Ti$_2$Ir$_2$SiGe (Pmn2$_1$) by DFT-r2SCAN -> cell volume per atom 14.9 Å³/atom